[PBEsol] NbMo2Se6, neutral niobium-on-molybdenum antisite defect (site 2 of 2) in a sheet, 27 atoms/cell: average DOS within approximately ±0.4 eV of the Fermi level = 0.502 states/eV per atom, net magnetic moment of the simulation cell (spin only) = 0.000 μ_B, largest on-site spin moment = 0.000 μ_B
[MGGAC] beta-Mn-type Mo3Al2C: average DOS within approximately ±0.4 eV of the Fermi level = 0.615 states/eV per atom
[r²SCAN-L] Ta4AlS8 [No. 216], bromine-for-sulfur substitution (3-fold site), 12.5% Br substitution: average DOS within approximately ±0.4 eV of the Fermi level = 0.176 states/eV per atom
[HSE06] ZrTaCo4 [F-43m], Al substituting for Co, 1 in 16: average DOS within approximately ±0.4 eV of the Fermi level = 0.496 states/eV per atom, spin polarization ratio near the Fermi energy = 36.32 %, net magnetic moment of the simulation cell (spin only) = 18.18 μ_B, largest on-site spin moment = 1.777 μ_B
[MS-PBEl] FeNi2Pt4 [No. 71]: average DOS within approximately ±0.4 eV of the Fermi level = 0.879 states/eV per atom, spin polarization ratio near the Fermi energy = -39.87 %, largest on-site spin moment = 3.205 μ_B
[r²SCAN+rVV10+SOC] Mg4Pd3 [No. 148] (remark: doubtful): average DOS within approximately ±0.4 eV of the Fermi level = 0.371 states/eV per atom
[vdW-DF-cx] TiSb4 [No. 65]: average DOS within approximately ±0.4 eV of the Fermi level = 0.740 states/eV per atom
[PBEsol] BaPdSb2 [No. 11], neutral barium-site vacancy, 32 atoms/cell: average DOS within approximately ±0.4 eV of the Fermi level = 0.405 states/eV per atom
[r²SCAN] Mg3Y3PtCu2 [P-62m]: average DOS within approximately ±0.4 eV of the Fermi level = 0.849 states/eV per atom
[r²SCAN+D3(BJ)] CaPdCd [No. 62], neutral calcium-on-cadmium antisite defect, 24 atoms/cell: average DOS within approximately ±0.4 eV of the Fermi level = 0.409 states/eV per atom
[PBEsol] La8As4PSe3 [No. 166], neutral arsenic-site vacancy (site 1 of 2), 32 atoms/cell: average DOS within approximately ±0.4 eV of the Fermi level = 0.491 states/eV per atom
[TM] La2Ni4GaSi3 [No. 115], neutral nickel-site vacancy (site 3 of 3), 30 atoms/cell: average DOS within approximately ±0.4 eV of the Fermi level = 0.706 states/eV per atom
[PBEsol] Mg2Pd4In3 [No. 164], nickel-for-palladium substitution (14-fold site), 1/16 substitution: average DOS within approximately ±0.4 eV of the Fermi level = 0.368 states/eV per atom
[PBEsol] Ge5Si2C [No. 35], neutral carbon-site vacancy, 32 atoms/cell (remark: doubtful: a label or description may not fit the structure that was computed): average DOS within approximately ±0.4 eV of the Fermi level = 0.223 states/eV per atom
[r²SCAN] Ca2Ni3P4 [P-4m2], Co substituting for Ni (site 1 of 3), 1 in 12: average DOS within approximately ±0.4 eV of the Fermi level = 0.512 states/eV per atom
[rVV10] VPt3Te8 [No. 164], bismuth-for-platinum substitution (site 2 of 2), 1/9 substitution: average DOS within approximately ±0.4 eV of the Fermi level = 0.546 states/eV per atom, spin polarization ratio near the Fermi energy = 38.45 %, net magnetic moment of the simulation cell (spin only) = 4.904 μ_B, largest on-site spin moment = 1.882 μ_B
[rVV10] Ta2Pt2Se5Te3 [No. 156]: average DOS within approximately ±0.4 eV of the Fermi level = 0.472 states/eV per atom
[optB88-vdW] ScFeAl5 [P4/mmm], Ni substituting for Fe, 1 in 4: average DOS within approximately ±0.4 eV of the Fermi level = 0.387 states/eV per atom
[N12] La2Rh4AlGe3 [No. 115], neutral rhodium-site vacancy (site 1 of 3), 30 atoms/cell: average DOS within approximately ±0.4 eV of the Fermi level = 0.664 states/eV per atom
[r²SCAN] ZrTiTe4 [No. 10], iron-for-titanium substitution, 1/4 substitution: average DOS within approximately ±0.4 eV of the Fermi level = 0.389 states/eV per atom, spin polarization ratio near the Fermi energy = 4.43 %, net magnetic moment of the simulation cell (spin only) = 4.614 μ_B, largest on-site spin moment = 3.567 μ_B
[v2-sregTM] alpha-titanium(III) oxide: average DOS within approximately ±0.4 eV of the Fermi level = 0.566 states/eV per atom
[WC] In5AlN4As2 [No. 156], neutral arsenic-site vacancy (next to 4 In), 36 atoms/cell: average DOS within approximately ±0.4 eV of the Fermi level = 0.144 states/eV per atom
[r²SCAN] Ca3Zn [No. 62]: average DOS within approximately ±0.4 eV of the Fermi level = 0.969 states/eV per atom
[r²SCAN] W2Sn2S7Se [No. 8]: average DOS within approximately ±0.4 eV of the Fermi level = 0.310 states/eV per atom